PBE0 run on C3H20N4S10 (Fmm2), at 0.5 GPa finished: computed smallest direct gap = 3.225 eV
r²SCAN run on SnGaTi₄ (P6̄m2, #187) finished: formation energy = -0.4 eV atom⁻¹
MACE-MPA-0 (machine-learned potential) run on NiSc₅ (P6₃/mmc, #194) (remark: without LO-TO splitting) finished: highest-frequency Γ mode without LO–TO splitting = 236 cm^-1
SevenNet-0 (machine-learned potential) run on IrCo3Ni2 (Amm2) (remark: without LO-TO splitting) finished: highest-frequency Γ mode without LO–TO splitting = 275 cm^-1
HSE06 run on Ir₂SrP₂ (I4/mmm, #139), ε_[110] = -3%, uniaxial finished: density of electronic states g(E) within roughly 0.2 eV on either side of the Fermi level = 0.332 states/eV per atom, total energy per atom referenced to zero strain = 18.12 meV/atom, uniaxial tensile stress (negative in compression) = -10.76 GPa
r²SCAN run on AlBa₂P₂ (Cmc2₁, #36) finished: formation energy = -1.0 eV atom⁻¹
HSE06+D3(BJ) run on ZnLaPTe (R3̄m, #166) (remark: doubtful: it includes the strain energy of another functional's geometry) finished: formation energy = -1.0 eV atom⁻¹
r2SCAN+SOC run on CuMoTi₆ (Pmmm, #47) finished: V/N = 16 A^3/atom